Computed values

DFT-r2SCAN gives La4AuGaO (space group Cmcm) an average volume per atom of 27.4 Å^3/atom. DFT-r2SCAN predicts that Ba2SrGa (space group P4/mmm) has an average volume per atom of 47.0 Å^3/atom. DFT-r2SCAN predicts that Sc6SnAs3P2 (space group C2/m) has an average volume per atom of 20.7 Å^3/atom. DFT-r2SCAN predicts that Ca13Pt2 (space group P-1) has an average volume per atom of 38.8 Å^3/atom. DFT-r2SCAN predicts that La3Mn2C6 (space group P63/m) has an average volume per atom of 15.1 Å^3/atom. DFT-r2SCAN gives BaLa2In2S7 (space group Pbam) an average volume per atom of 24.9 Å^3/atom. DFT-r2SCAN predicts that LaMg3Pd2 (space group C2/m) has an average volume per atom of 22.0 Å^3/atom. DFT-r2SCAN gives RaZnCm2S5 (space group I4/mcm) an average volume per atom of 23.5 Å^3/atom.